Computed values

Crystal & Space group & System & Method & Remark & Computed VBM–CBM gap [eV] & measured \\
\hline
AuPdSb4 & P4/mmm & - & HSEsol & - & 0.00 & - \\
BaBiCl3I3Li & P1 & - & HSE & - & 3.36 & - \\
(100)-oriented AuNiSn3 surface & P2_1/c & 13.1 Å film & HISS & - & 0.00 & - \\
(101)-oriented AgCa2 surface & I4/mcm & 12.2 Å film & HSEsol+SOC & - & 0.00 & - \\
CaLa4N4 & I4/m & - & HSE & - & 0.00 & - \\
IrW3 & Pm-3n & - & OFR2 & - & 0.00 & IrW3 (phase not stated): band gap 0 eV (a metal, no gap) \\
(11-20)-oriented C4HfSiZr2 surface & P3m1 & 6.9 Å film & vdW-DF2 & - & 0.34 & - \\
CoCr5 & Cmmm & - & r²SCAN & doubtful & 0.00 & - \\
Co2Sc & P6_3/mmc & - & HSE03 & - & 0.00 & Co2Sc (MgCu2 type, Fd-3m): band gap 0 eV (a metal, no gap) \\
(001)-oriented Ag2Te3 surface & Immm & 9.9 Å film & HISS & - & 0.00 & - \\
GeInSbTe4 & R3m & nanosheet, 1 layer & SCAN & - & 0.47 & - \\
Bi4Cl4S2SeTe & Cm & - & HSE06+D3 & - & 1.81 & - \\
Ta2NbO6 & P42/mnm & (101) surface, 8.6 Å film & HSE & - & 0.71 & - \\
(100)-oriented Al3Ru4W surface & I4/mmm & 8.5 Å film & r²SCAN & - & 0.00 & - \\
(11-20)-oriented CaSiZn surface & P6_3/mmc & 4.2 Å film & GGA-PBEsol & - & 0.00 & - \\
(110)-oriented Mo3V surface & Fm-3m & 6.5 Å film & r²SCAN & - & 0.00 & - \\
HfSr2Te4 & Pbam & - & HSE & - & 1.04 & - \\
(11-20)-oriented ClO3Tl surface & R3m & 8.9 Å film & HSEsol & - & 5.37 & - \\
In2PdZr & - & (001)-cut slab, about 10 Å thick (on the ordered crystal's own axes) & MVS & - & 0.00 & - \\
As4GeMg2Si & I-4 & - & HSE & - & 1.89 & - \\
NaNiO2 & Pmmn & (100) surface, 4.2 Å film & r²SCAN & - & 0.31 & - \\
HfSe6Ti2 & P-31m & nanosheet, 2 layers & GAM & - & 0.00 & - \\
BGa3NP3 & Cm & - & HSE & - & 1.26 & - \\
(001)-oriented pyrite-type O2Pb surface & Pa-3 & 10.8 Å film & HSE & - & 1.00 & bulk O2Pb (β, P42/mnm): optical gap 1.7 eV \\